Formula & Space group & Case & Theory & Calculated band gap [eV] \\
\hline
lutetium orthotantalate (LuTaO$_4$) & P-4m2 & pressurized to 9 GPa & RPBE & 1.95 \\
barium indium niobate (Ba$_2$InNbO$_6$) & P4/mmm & biaxially strained by +3% in the (001) plane & PBE+rVV10L & 0.29 \\
ScGe & Cmcm & -1% biaxial strain in the (100) plane & GGA-PBEsol & 0.00 \\
KO$_3$RbSn$_2$ & R-3m & - & GGA-PBE & 1.27 \\